cubic diamond (carbon), nearest-neighbor V_C–Hᵢ pair, charge -2, spin 1/2, about Cs symmetry, nucleus: C with 4 C at 1.54 to 1.56 Å, 2.45 Å from the atom with the most spin, mean of 2 alike / DD-PBE0 on HSE06 geometries / isotropic ¹³C hyperfine coupling constant 25.0 MHz / axial component b of the carbon-13 hyperfine tensor (A∥ = a + 2b) 3.13 MHz / spin density integrated over the atom's Voronoi cell 0.025 electrons
4H-silicon carbide, nearest-neighbor Hᵢ–Oᵢ pair, 4H polytype, charge 0, spin 1/2, about C1 symmetry, nucleus: C with 4 Si at 1.87 to 1.90 Å, 4.48 Å from the atom with the most spin / DFT-HSE06 (remark: this charge is never the stable one) / isotropic ¹³C hyperfine coupling constant 25.8 MHz / axial component b of the carbon-13 hyperfine tensor (A∥ = a + 2b) 1.07 MHz / spin density integrated over the atom's Voronoi cell 0.012 electrons / s-projected spin magnetization within the atom's PAW sphere 0.004 electrons / atomic p spin population ρp (PAW sphere) 0.006 electrons
diamond cubic silicon, nearest-neighbor S_Si–Cᵢ pair, charge +1, spin 1/2, about Cs symmetry, nucleus: C with 1 S at 1.74 Å and 2 Si at 1.89 Å, part of the defect and with the most spin / DD-PBE0 on HSE06 geometries / isotropic ¹³C hyperfine coupling constant 39.3 MHz / axial component b of the carbon-13 hyperfine tensor (A∥ = a + 2b) 33.9 MHz / spin density integrated over the atom's Voronoi cell 0.360 electrons
m-zirconium oxide, point defect Cᵢ, charge +1, spin 1/2, about C1 symmetry, nucleus: C with 2 O at 1.40 Å and 2 Zr at 2.34 to 2.39 Å, part of the defect and with the most spin / DD-PBE0 on HSE06 geometries (remark: this charge is never the stable one) / isotropic ¹³C hyperfine coupling constant 107 MHz / axial component b of the carbon-13 hyperfine tensor (A∥ = a + 2b) 60.6 MHz / spin density integrated over the atom's Voronoi cell 0.560 electrons